Computed values

| Crystal | Space group | System | Method | Remark | Result | lab value |
|---|---|---|---|---|---|---|
| Ga$_2$AlAsSb$_2$ | P3m1, No. 156 | - | r2SCAN | - | lowest zone-center optical phonon frequency (negative if imaginary) 46.20 cm-1; direction-averaged lattice contribution to the thermal conductivity at 300 K 20.96 W/m·K; κ$_{ph}$(300 K) perpendicular to the c axis 22.30 W/m·K; c-axis component of the lattice thermal conductivity tensor at 300 K 18.29 W/m·K; κ$_l$,avg (300 K, no isotope scattering) 21.35 W/m·K | - |
| La2AsTe | R-3m | -0.5% biaxial strain in the (11-20) plane | LDA | - | lowest zone-center optical phonon frequency (negative if imaginary) 105.0 cm-1 | - |
| MgLa$_2$ZrO$_6$ | R$\bar{3}$, No. 148 | using the MgLa$_2$TiO$_6$ cell parameters | PBEsol | - | lowest zone-center optical phonon frequency (negative if imaginary) -72.36 cm-1 | - |
| HgSnAsSb | I2$_1$2$_1$2$_1$, No. 24 | - | PET-OMAD-S (machine-learned potential) | metallic, and in good metals electrons carry most of the heat; the lattice part leaves out scattering by electrons, so may be too high | lowest zone-center optical phonon frequency (negative if imaginary) 22.37 cm-1; direction-averaged lattice contribution to the thermal conductivity at 300 K 0.698 W/m·K; κ$_l$,avg (300 K, no isotope scattering) 0.700 W/m·K | - |
| AgC$_2$N$_3$ | Pnma, No. 62 | +1% equibiaxial strain in (001) | PBEsol | - | lowest zone-center optical phonon frequency (negative if imaginary) -32.13 cm-1; ⟨ε$_∞$⟩ 3.639; mean long-wavelength refractive index 1.908 | - |
| PdCuZn$_2$ | P4/mmm, No. 123 | - | PBEsol | - | lowest zone-center optical phonon frequency (negative if imaginary) 119.8 cm-1 | - |
| ordered Ba$_{0.5}$Ca$_{0.5}$Mg | P4/mmm, No. 123 | using the BaSrMg$_2$ cell parameters | r2SCAN | - | lowest zone-center optical phonon frequency (negative if imaginary) 27.28 cm-1 | - |
| Cd$_2$Sn$_2$As$_2$BiSb | C2, No. 5 | pressure: 1 GPa | r2SCAN | - | lowest zone-center optical phonon frequency (negative if imaginary) 31.41 cm-1 | - |
| PbHgBr$_2$I$_2$ | C2/m, No. 12 | - | HSE06+D3(BJ) | - | lowest zone-center optical phonon frequency (negative if imaginary) 20.24 cm-1 | - |
| La$_2$InGe | P4/mmm, No. 123 | - | HSE06 | - | lowest zone-center optical phonon frequency (negative if imaginary) 59.00 cm-1 | - |
| ordered In$_{0.5}$Al$_{0.5}$P$_{0.25}$Sb$_{0.75}$ | P3m1, No. 156 | using the In$_2$Ga$_2$PSb$_3$ cell parameters | HSE06 | - | lowest zone-center optical phonon frequency (negative if imaginary) 34.37 cm-1 | - |
| scheelite-type BaMoO4 | I41/a | +2.4% uniaxial strain along [100], other dimensions held | r2SCAN | - | lowest zone-center optical phonon frequency (negative if imaginary) 78.37 cm-1; ⟨ε$_∞$⟩ 3.323; mean long-wavelength refractive index 1.823 | - |
| LaTeO3F | P-1 | -0.5% uniaxial strain along [100] | r2SCAN | - | lowest zone-center optical phonon frequency (negative if imaginary) 39.15 cm-1; ⟨ε$_∞$⟩ 3.087; mean long-wavelength refractive index 1.757 | - |
| rock-salt SnSe | Fm$\bar{3}$m, No. 225 | uniaxial [110] strain of -1.2% | PBEsol | - | lowest zone-center optical phonon frequency (negative if imaginary) 34.90 cm-1 | - |
| scheelite-type BaWO$_4$ | - | - | PBEsol | - | lowest zone-center optical phonon frequency (negative if imaginary) 58.71 cm-1; ⟨ε$_∞$⟩ 3.548; mean long-wavelength refractive index 1.884; double refraction (n$_e$ − n$_o$) 0.003 | refractive index = 1.84 (tetragonal, at 1064 nm) |
| Ga$_2$O$_3$ | Ia$\bar{3}$, No. 206 | - | SevenNet-l3i5 (machine-learned potential) | - | lowest zone-center optical phonon frequency (negative if imaginary) 132.0 cm-1 | - |
| Ta$_4$CoCuAl$_4$ | Amm2, No. 38 | - | PET-OMat-S (machine-learned potential) | - | lowest zone-center optical phonon frequency (negative if imaginary) 81.81 cm-1 | - |
| ceria (CeO$_2$) | - | - | r2SCAN | - | lowest zone-center optical phonon frequency (negative if imaginary) 267.3 cm-1; ⟨ε$_∞$⟩ 6.935; mean long-wavelength refractive index 2.633; double refraction (n$_e$ − n$_o$) 0.000 | electronic permittivity = 5.31 (fluorite), refractive index = 2.2 (fluorite, infrared) |
| Ca4S3Se | Pm-3m | - | r2SCAN | - | lowest zone-center optical phonon frequency (negative if imaginary) 103.0 cm-1; direction-averaged lattice contribution to the thermal conductivity at 300 K 14.59 W/m·K; κ$_l$,avg (300 K, no isotope scattering) 15.29 W/m·K | - |
| Sc$_3$As$_2$S | P$\bar{3}$m1, No. 164 | - | SevenNet-l3i5 (machine-learned potential) | - | lowest zone-center optical phonon frequency (negative if imaginary) 94.14 cm-1 | - |
| Ga3Al2N5 | I-4m2 | - | r2SCAN | - | lowest zone-center optical phonon frequency (negative if imaginary) 138.9 cm-1; direction-averaged lattice contribution to the thermal conductivity at 300 K 106.0 W/m·K; κ$_{ph}$(300 K) perpendicular to the c axis 127.1 W/m·K; κ$_l$,avg (300 K, no isotope scattering) 116.6 W/m·K | Al0.4Ga0.6N (alloy, P63mc): thermal conductivity = 25 W/(m K) (300 K, 0.7 um thick HVPE film on sapphire, 3-omega) |
| Ga$_4$SnSb$_2$Te | I$\bar{4}$2m, No. 121 | pressure: 4 GPa | PBEsol | - | lowest zone-center optical phonon frequency (negative if imaginary) 36.39 cm-1 | - |
| BiTeF | P6$_3$mc, No. 186 | - | r2SCAN | - | lowest zone-center optical phonon frequency (negative if imaginary) 10.26 cm-1 | - |
| ordered Hg$_{0.25}$Zn$_{0.75}$S | Cm, No. 8 | - | MACE-MPA-0 (machine-learned potential) | - | lowest zone-center optical phonon frequency (negative if imaginary) 38.66 cm-1 | - |
| InSbV$_2$O$_8$ | P2, No. 3 | using the BiSbV$_2$O$_8$ cell parameters | PET-MAD-S 1.6 (machine-learned potential) | - | lowest zone-center optical phonon frequency (negative if imaginary) -101.9 cm-1 | - |
| MgFePt$_2$ | P4/mmm, No. 123 | +0.5% equibiaxial strain in (001) | rVV10 | - | lowest zone-center optical phonon frequency (negative if imaginary) 76.56 cm-1 | - |
| IrIn$_2$ | Fm$\bar{3}$m, No. 225 | - | N12 | - | lowest zone-center optical phonon frequency (negative if imaginary) 144.6 cm-1 | - |
| BSi$_2$As | I$\bar{4}$2d, No. 122 | +0.5% equibiaxial strain in (100) | SOGGA | - | lowest zone-center optical phonon frequency (negative if imaginary) 139.7 cm-1 | - |
| TiTaMnNi | F$\bar{4}$3m, No. 216 | - | MACE-MPA-0 (machine-learned potential) | - | lowest zone-center optical phonon frequency (negative if imaginary) 147.5 cm-1 | - |
| CGeSi$_8$ | R3m, No. 160 | - | PET-MAD-S 1.6 (machine-learned potential) | - | lowest zone-center optical phonon frequency (negative if imaginary) 73.61 cm-1 | - |
| LiHfPdGa | F$\bar{4}$3m, No. 216 | - | SOGGA | - | lowest zone-center optical phonon frequency (negative if imaginary) 163.5 cm-1; ⟨ε$_∞$⟩ 19.15; mean long-wavelength refractive index 4.376; double refraction (n$_e$ − n$_o$) 0.000 | - |
| N | P6$_3$/mmc, No. 194 | pressure: 1 GPa | MACE-MPA-0+D3(BJ) (machine-learned potential) | - | lowest zone-center optical phonon frequency (negative if imaginary) -50.03 cm-1 | - |